r²SCAN on r²SCAN+rVV10 geometries predicts that a C atom (in C6H15O3Si; bonded to 2 H, O and C; C-O 1.45 Å, C-C 1.51 Å; one of 2 alike) of reacted Si(OEt)4 (split into C6H15O3Si (on Hf and O) and C2H5O (on Hf)) on bare m-HfO2(001) surface (adsorbed at a surface density of 0.95 × 10¹⁴ per cm²) (remark: the surface is metastable, as it has a lower form; other products may be lower) has a Bader charge of C (ground state) of 0.46 e, a Bader charge of C (with the core hole, counting its charge) of -0.57 e, an adsorbate's gain of Bader electrons with the core hole (which overstates the charge transfer) of 0.13 and a range of the initial-state C 1s shifts over the like atoms (highest less lowest) of 0.14 eV.